Calculations on CH(ads) on Rh(211) (lateral cell area: 1.07 nm²) with optB88-vdW//rev-vdW-DF2 yield a mean formation energy per adsorbate (13.1 per nm², against CH4(g) and H2(g)) of 1.25 eV, a mean formation energy per adsorbate (15.0 per nm², against CH4(g) and H2(g)) of 1.44 eV, a mean formation energy per adsorbate (15.9 per nm², against CH4(g) and H2(g)) of 1.54 eV and a mean formation energy per adsorbate (16.9 per nm², against CH4(g) and H2(g)) of 1.64 eV.

Calculations on the reaction Si-O + NH3 → Si-NH2 + H-O of one molecule with one Si-O bond in carbon-doped oxide (SiCOH) with one CH3 for every three Si (amorphous Si$_{30}$C$_{10}$O$_{55}$H$_{30}$ model) (for one representative 1.61 Å Si–O bond, attacked Si coordinated by 4 O, leaving O by 2 Si, Si–O–Si angle 132°) with rev-vdW-DF2 on r2SCAN+rVV10 geometries (remark: barely checked against measurements; the glass is a bond-switching model; probably about 0.2 eV too low, to judge by coupled cluster on molecules) yield a transition-state energy (relative to the free gas and the empty glass) of 1.51 eV and an activation barrier (from the molecule's lowest state beside the bond) of 1.82 eV.

Calculations on the reaction Ru(cod)(CO)3* → Ru(cyclo[CCH2CH2CHCHCH2CH2CH])(CO)3* + H* on Ru(0001) (cod: 1,5-cyclooctadiene) with harmonic transition-state theory on r2SCAN+rVV10//rev-vdW-DF2 (remark: the same calculation in rev-vdW-DF2 missed its lab check on barriers; a ligand is bound by another atom than usual) yield a log10 of the forward rate constant in s⁻¹ (200 °C) of 10.8, a log10 of the forward rate constant in s⁻¹ (300 °C) of 11.1, a log10 of the forward rate constant in s⁻¹ (400 °C) of 11.4 and a log10 of the backward rate constant in s⁻¹ (300 °C, per site at unit coverages) of 3.9.

Calculations on interstitial O near the interfaces of the HfO$_{2}$/SiO$_{2}$ stack on Si(001) (0.6 Å deep in the Si from interface 1, upper Si(001) surface facing SiO$_{2}$, bonds to 2 Si at charge 0 vs. 2 Si at charge -2) with HISS (remark: one site in one model; not converged with the cell's size; the same calculation in HSE06 missed its lab check) yield an effective correlation energy U (charge -1) of -3.79 eV.

Calculations on an O atom (bonded to 2 In and 1 Zn; 3.81 Å from the defect) at an O vacancy holding one H (charge -1; as H on metal; the missing O was bonded to 2 In, 1 Ga and 1 Zn; nearest metals Zn at 1.8 Å, Ga at 1.9 Å, In at 2.0 Å, In at 2.6 Å and In at 3.8 Å) in amorphous InGaZnO4 of low density (5.24 g/cm³) with HSE06 on r2SCAN geometries (remark: such values missed their lab check; a learned potential made the glass; it may ionize in a larger cell; metals trap two of the electrons, and in HSE06 such forms are almost never as stable as charge +1) yield a quadrupole coupling C_Q of ¹⁷O of 5.27 MHz.

Calculations on an ordered alloy with Be substituting for 1 of 16 Si atoms in silicon (Fd$\bar{3}$m, No. 227) (neutral Si$_{15}$Be supercell, space group F$\bar{4}$3m, (111)[11$\bar{2}$] shear, all other stress components relaxed) with r2SCAN (remark: not checked against measurements; earlier instabilities weren't tested) yield an ideal shear strength (first peak of the true stress) of 8.65 GPa, an engineering shear strain at the peak stress of 35 % and a change in the ideal shear strength from the pure host's of -8.6 %.

With r2SCAN+rVV10, we obtain for a wurtzite Al$_{0.75}$Sc$_{0.25}$N(0001) film sandwiched between N-terminated TaN(111) electrodes under short-circuit conditions (film thickness 8 cation layers, ordered zigzag chains of the minor cation, B1-TaN constrained to the film's in-plane lattice, abrupt junctions, one domain, polarization away from the junction considered) (remark: not checked against measurements; an electrode reconstructed) an areal density of contacts from the film's N to the electrode's Ta of 16.7 per nm², a shortest length of contacts from the film's N to the electrode's Ta of 2.12 Å, a mean length of contacts from the film's N to the electrode's Ta of 2.38 Å, an areal density of contacts from the film's Sc to the electrode's N of 2.8 per nm², a shortest length of contacts from the film's Sc to the electrode's N of 2.45 Å and a mean length of contacts from the film's Sc to the electrode's N of 2.45 Å.

With r2SCAN, we obtain for a Zn atom (neighbours O at 1.93, 2.00, 2.15 and 2.17 Å; H at 1.73 Å; nearest metal Ga at 2.74 Å; 1.73 Å from the defect) at an O vacancy holding one H (charge 0; as H on metal; the missing O was bonded to 2 Ga and 1 Zn; nearest metals Ga at 1.8 Å, Zn at 2.0 Å, Ga at 2.4 Å, Zn at 2.5 Å and Zn at 3.1 Å) in amorphous In-Ga-Zn oxide (In:Ga:Zn = 1:3:6) (remark: a learned potential made the glass; it may ionize in a larger cell; this form is never the stable one in HSE06) a net s spin on the atom (in its PAW sphere) of 0.016 electrons, a net p spin on the atom (in its PAW sphere) of 0.017 electrons and a net d spin on the atom (in its PAW sphere) of 0.011 electrons.

With r2SCAN+rVV10, we obtain for an O atom (bonded to Mo) of intact adsorbed MoOCl4 on amorphous HfO$_{2}$ surface at a coverage of 6.7 OH per nm² (θ = 0.84 nm⁻²) (remark: one small patch, and a learned potential made the glass; at best metastable, as a reacted form is lower; a bond of the surface opens) a bond length O-Mo of 1.68 Å and a height above the adsorbate-free surface's top heavy atom of 0.5 Å.

Calculations on the reaction C2H5S* + H2 → EtSH + H* at a full inhibitor layer of ethanethiol (bound by EtSH → C2H5S* + ½ H2; 6.1 per nm²) on pristine Cu(111) (1.48 nm² supercell, gas pressure 10 Pa) with transition-state theory on rev-vdW-DF2//r2SCAN+rVV10 (remark: r2SCAN+rVV10 missed its lab check on layers' densities and losses; a higher saddle may lie on the way) yield a Arrhenius activation energy of the reaction from the adsorbed state (250 °C) of 0.93 eV, a log10 of the rate constant of the reaction from the adsorbed state in s⁻¹ (250 °C) of -0.1, a log10 of the reverse rate constant in s⁻¹ (250 °C) of 9.1 and a log10 of the reaction probability per collision (250 °C) of -11.6.

With r2SCAN+rVV10, we obtain for Si(OEt)4 adsorbed on hydroxylated monoclinic ZrO2(-111), with 4.5 bridging OH per nm² (molecular adsorbate, areal density 0.75 nm⁻²) (remark: a bond of the surface opens) a deformation energy of the surface of 0.71 eV, a deformation energy of the adsorbate of 2.83 eV, an interaction energy of the deformed adsorbate and surface of -6.08 eV and a nonlocal dispersion term of the adsorption energy of -0.98 eV.

Calculations on gaseous B(SiH3) (name: (silyl)boron) with r2SCAN-D4//ωB97X-D3(BJ) (remark: not checked against measurements; a structure keeps a stray imaginary mode) yield a vertical ionization energy of 8.31 eV, an adiabatic ionization energy of 8.14 eV, a vertical electron affinity of 0.98 eV and an adiabatic electron affinity of 1.16 eV.

With r2SCAN on r2SCAN+rVV10 geometries, we obtain for a C atom (in C4H12NSi; bonded to N and 3 C) of the adsorbed product of the step O-H* + SiH2(NHtBu)2 → O-SiH2(NHtBu)* + tBuNH2 on α-cristobalite SiO2(101) with 4.9 single silanols per nm² (coverage 0.61 per nm²) (remark: the product may have lower forms) a Bader charge of C (ground state) of 0.39 e, a Bader charge of C (with the core hole, counting its charge) of -0.71 e and an adsorbate's gain of Bader electrons with the core hole (which overstates the charge transfer) of 0.08.

With r2SCAN+rVV10, we obtain for a surface Mo atom (bonded to O and 10 Mo, and to O of the adsorbate; 1.1 Å below the adsorbate-free surface's top heavy atom) beside intact adsorbed iPrOH on O(2×1)/Mo(110) with threefold-hollow adsorption at θ_O = 0.5 (θ = 0.89 nm⁻²) a bond length Mo-O of 2.06 Å, a shortest bond length Mo-Mo of 2.59 Å, a longest bond length Mo-Mo of 3.18 Å and a bond length Mo-O (to the adsorbate) of 2.35 Å.

With PBEsol at r2SCAN's lattice, we obtain for a defect pair of hydrogen in an interstitial position and the selenium vacancy ($\mathrm{H_{i}}$–$\mathrm{V_{Se}}$) in zinc(II) selenide (charge +1, C2v symmetry, local vibrational mode: the 3rd highest of 3, a bend or wag of H across its bonds to Zn and Zn) a harmonic wavenumber (64-site cell, one k-point) of 586 cm-1.

Calculations on an isolated system of one neutral neon atom and one neutral sodium atom (lowest potential curve found, separated-atom asymptote set to zero) with scalar-relativistic CCSD(T) (remark: not checked against measurements) yield an interaction energy (0.35 Å apart) of 788.3 eV, an interaction energy (0.4 Å apart) of 554.7 eV, an interaction energy (0.45 Å apart) of 400.0 eV, an interaction energy (0.5 Å apart) of 295.9 eV, an interaction energy (0.6 Å apart) of 175.3 eV and an interaction energy (0.7 Å apart) of 116.2 eV.

With B2GP-PLYP-D3(BJ)//ωB97X-D3(BJ), we obtain for the gas-phase dissociative ionization e⁻ + FeCpH(CO)2 → FeCpH(CO)⁺ (rearranged) + CO + 2 e⁻ (remark: not checked against measurements) a thermochemical threshold energy at 0 K of 9.61 eV.

With PBEsol, we obtain for polar orthorhombic (Pca21) ZrO$_{2}$ with Yb on 12.5% of the cation sites and compensating vacancies on 3.12% of the O sites (zero pressure, one Zr$_{28}$Yb$_{4}$O$_{62}$ SQS) (remark: not checked against measurements; uncertain, as one strain is very soft) a Hill bulk modulus of 199 GPa and a Hill shear modulus of 79 GPa.

With ωB97X-D3(BJ), we obtain for the entrance-channel complex of the gas-phase MoOCl$_{3}$ + AlH$_{3}$ → MoH(O)Cl$_{2}$ + AlH$_{2}$Cl exchange reaction (in the doublet electronic state) an entropy at 298 K and 1 bar relative to the separated reactants of -165.1 J/(mol K), a Mo-Al distance (additional bond between the two reactants) of 2.76 Å, a Mo-Al Mayer bond order (additional bond between the two reactants) of 0.26, a O-Al distance (additional bond between the two reactants) of 1.90 Å, a O-Al Mayer bond order (additional bond between the two reactants) of 0.59 and a total Hirshfeld charge on the first reactant's atoms of -0.02 e.

Calculations on tungsten-site iron ($\mathrm{Fe_{W}}$) in tungsten(VI) oxide (P2$_{1}$/c, No. 14) with DD-RSH-CAM (remark: this charge state isn't settled) yield a distance from the Fe atom to its nearest neighbour, O (charge +2) of 1.79 Å, a displacement of the Fe atom from the lattice site (charge +2) of 0.88 Å, a distance from the Fe atom to its nearest neighbour, O (charge +1) of 1.84 Å, a displacement of the Fe atom from the lattice site (charge +1) of 0.54 Å, a distance from the Fe atom to its nearest neighbour, O (charge -2) of 1.93 Å and a displacement of the Fe atom from the lattice site (charge -2) of 0.23 Å.

With HSE06, we obtain for missing O atom with F added, near the boundary of amorphous HfO$_{2}$ on amorphous InGaZn$_{4}$O$_{7}$ (1.8 Å into the a-HfO$_{2}$ from interface 1) (remark: one site in one model) a net spin moment (charge state +1) of 0.00 μB, a length of the F atom's shortest bond, to Hf (charge state +1) of 2.17 Å and an intrinsic atomic orbital (IAO) charge of the F atom (charge state +1) of -0.48 e.

With r2SCAN + T-matrix and Boltzmann transport, we obtain for La on Ga's site in zinc-blende GaP (F-43m) (neutral, 1e20 defects/cm³) (remark: this method missed its lab check; rough, as an atom is too loosely held to be harmonic) a lattice thermal conductivity at 200 K of 36.3 W/(m K), a lattice thermal conductivity at 400 K of 23.2 W/(m K) and a lattice thermal conductivity at 600 K of 17.6 W/(m K).

With HSE06, we obtain for a defect pair of carbon-site nitrogen and carbon-site boron ($\mathrm{N_{C}}$–$\mathrm{B_{C}}$) in zinc-blende silicon carbide (energetically preferred configuration in each charge state) (remark: not checked against measurements) a transition level above the valence band top at a hydrostatic volume change of -1.5% (+1/0) of 0.302 eV, a transition level above the valence band top at a hydrostatic volume change of +1.5% (+1/0) of 0.289 eV, a transition level above the valence band top at -2% biaxial strain in the (001) plane in the most favourable orientation (+1/0) of 0.327 eV, a transition level above the valence band top at +2% biaxial strain in the (001) plane in the most favourable orientation (+1/0) of 0.210 eV, a transition level above the valence band top at -1% strain under uniaxial stress along [110] in the most favourable orientation (+1/0) of 0.299 eV and a transition level above the valence band top at +1% strain under uniaxial stress along [110] in the most favourable orientation (+1/0) of 0.272 eV.

Calculations on gaseous WI⁺ (quintet, cation of: tungsten monoiodide) with ωB97X-D3(BJ) yield a zero-point energy of 0.017 eV and a harmonic wavenumber of 267 cm-1.

With rev-vdW-DF2, we obtain for the surface reaction Ti(NH$_{2}$)F$_{3}$(ads) → Ti(HF)(NH)F$_{2}$(ads) on TiN(100) with N/Ti termination (remark: this method missed its lab check) an activation barrier from the adsorbed reactant of 2.78 eV.

With r2SCAN-D4//ωB97X-D3(BJ), we obtain for the RhH$_{2}$ + Cl⁺ + 2e⁻ channel in the electron ionization of gas-phase RhH$_{2}$Cl (remark: not checked against measurements; a species has a lower, rearranged form) a thermochemical threshold energy at 0 K of 16.31 eV.

With BEEF-vdW on rescaled rev-vdW-DF2 geometries, we obtain for Sn_Si in TaSi$_{2}$(10$\bar{1}$2) (Si termination, depth 1.9 Å) (remark: the same calculation in rev-vdW-DF2 missed its lab check on pure metals) a substitution energy (Sn taken from solid α-Sn, Si returned to solid Si) of 1.95 eV and a segregation energy (from the like site 4.2 Å deep, negative if this site is favored) of 0.08 eV.

Calculations on the dissociation of adsorbed Cp into adsorbed cyclo[CCHCHCHCH] and an adsorbed H atom on Ni(111) with rev-vdW-DF2 yield a C-H distance in the transition state (breaking bond) of 1.89 Å, a magnitude of the transition state's imaginary frequency (rigid slab) of 722 cm-1, a net Bader charge on the adsorbate in the transition state of -0.47 e and a zero-point correction to the forward barrier of -0.18 eV.

Calculations on the conversion of adsorbed HCOOH and adsorbed chlorine into adsorbed HCOO and adsorbed HCl on Ir(111) with rev-vdW-DF2 (remark: not checked against measurements) yield a reaction energy (each species adsorbed separately) of 0.55 eV.

Calculations on a free-standing (100) slab of antipolar orthorhombic (Pbca) Hf$_{0.5}$Zr$_{0.5}$O$_{2}$ with 6 cation layers (bare 1×2 slab, Hf and Zr on alternating cation planes, indices based on a 10.0 × 5.2 × 5.1 Å unit cell) with r2SCAN+rVV10 (remark: not checked against measurements) yield a surface stress along the cell's 5.06 Å edge (positive if tensile) of -2.40 N/m, a surface stress perpendicular to the cell's 5.06 Å edge (positive if tensile) of 0.69 N/m and a magnitude of the shear surface stress along the cell's 5.06 Å edge of 0.01 N/m.

With r2SCAN on r2SCAN+rVV10 geometries, we obtain for intact adsorbed WCl6 on clean (110) surface of RuAl (θ = 1.00 nm⁻²) (remark: at best metastable, as a reacted form is lower) a work function with the adsorbate of 5.47 eV.

With B2GP-PLYP-D3(BJ)//ωB97X-D3(BJ), we obtain for e + TiCl$_{2}$Br$_{2}$ → Br + TiCl$_{2}$Br+ + 2e (dissociative ionization, gas phase) (remark: not checked against measurements) a thermochemical threshold energy at 0 K of 12.06 eV.